Calculations on the Σ17(334) symmetric tilt grain boundary with rotation axis [11̄0] in bcc tantalum with r2SCAN (remark: not checked against measurements; a lower structure may exist; may depend on the cell's size) yield an ideal fracture energy referenced to plain, relaxed crystal surfaces of 4.54 J/m^2.
Calculations on the Σ13 (320)[001] symmetric tilt grain boundary in rock-salt ZrN with r2SCAN (remark: not checked against measurements) yield an ideal fracture energy referenced to plain, relaxed crystal surfaces of 2.89 J/m^2 and a bulk W_sep on the GB planes of 4.91 J/m^2.
Calculations on the diamond-structure Si asymmetric tilt GB (Σ = 3, GB planes (775̄) and (1̄ 1̄ 11), tilt axis [11̄0]) with r2SCAN (remark: not checked against measurements; a lower structure may exist; may depend on the cell's size) yield an ideal fracture energy referenced to plain, relaxed crystal surfaces of 2.69 J/m^2.
With r2SCAN, we obtain for the Σ65 (810)[001] symmetric tilt grain boundary in fcc Al (remark: not checked against measurements) an ideal fracture energy referenced to plain, relaxed crystal surfaces of 1.63 J/m^2 and a bulk W_sep on the GB planes of 2.22 J/m^2.
With r2SCAN, we obtain for the (303̄5) twin in WC-type MoP (remark: not checked against measurements) an ideal fracture energy referenced to plain, relaxed crystal surfaces of 3.43 J/m^2 and a bulk W_sep on the GB planes of 4.89 J/m^2.
Calculations on the Σ9 (111)/(-1-15)[1-10] asymmetric tilt grain boundary in rock-salt HfN with r2SCAN (remark: not checked against measurements; a lower structure may exist) yield an ideal fracture energy referenced to plain, relaxed crystal surfaces of 2.89 J/m^2.
With r2SCAN, we obtain for the (213̄4) twin boundary of hexagonal close-packed Ti (remark: not checked against measurements; r2SCAN puts another bulk phase lower; the boundary is a wide layer) an ideal fracture energy referenced to plain, relaxed crystal surfaces of 3.43 J/m^2.
With r2SCAN, we obtain for fcc Rh Σ3 (552)/(112) [11̄0] asymmetric tilt grain boundary (remark: not checked against measurements) an ideal fracture energy referenced to plain, relaxed crystal surfaces of 4.56 J/m^2 and a bulk W_sep on the GB planes of 5.18 J/m^2.
Calculations on the Σ7 (321)[-111] symmetric tilt grain boundary in rock-salt TiC with r2SCAN (remark: not checked against measurements) yield an ideal fracture energy referenced to plain, relaxed crystal surfaces of 5.35 J/m^2 and a bulk W_sep on the GB planes of 7.90 J/m^2.
Calculations on the Σ29 (423)[11-2] symmetric tilt grain boundary in rock-salt MgO with r2SCAN (remark: not checked against measurements) yield an ideal fracture energy referenced to plain, relaxed crystal surfaces of 4.02 J/m^2 and a bulk W_sep on the GB planes of 6.43 J/m^2.
Calculations on the Σ13 (31-40)[0001] symmetric tilt grain boundary in hcp Hf with r2SCAN (remark: not checked against measurements; may depend on the cell's size; the boundary is a wide layer) yield an ideal fracture energy referenced to plain, relaxed crystal surfaces of 3.33 J/m^2.
With r2SCAN, we obtain for the (314̄4) twin boundary of hexagonal close-packed Re (remark: not checked against measurements; may depend on the cell's size) an ideal fracture energy referenced to plain, relaxed crystal surfaces of 5.79 J/m^2.
With r2SCAN, we obtain for the Σ53 (950)[001] symmetric tilt grain boundary in bcc W (remark: not checked against measurements) an ideal fracture energy referenced to plain, relaxed crystal surfaces of 5.04 J/m^2 and a bulk W_sep on the GB planes of 7.95 J/m^2.
With r2SCAN, we obtain for the TiN (B1) Σ17[001](530) STGB (remark: not checked against measurements) an ideal fracture energy referenced to plain, relaxed crystal surfaces of 2.73 J/m^2 and a bulk W_sep on the GB planes of 4.90 J/m^2.
Calculations on the Σ17 (530)[001] symmetric tilt grain boundary in bcc Fe with r2SCAN (remark: not checked against measurements; r2SCAN probably overstates its magnetism) yield an ideal fracture energy referenced to plain, relaxed crystal surfaces of 3.75 J/m^2.
With r2SCAN, we obtain for the (11-22)[1-100] symmetric tilt grain boundary in AlB2-type TiB2 (remark: not checked against measurements) an ideal fracture energy referenced to plain, relaxed crystal surfaces of 4.51 J/m^2 and a bulk W_sep on the GB planes of 6.86 J/m^2.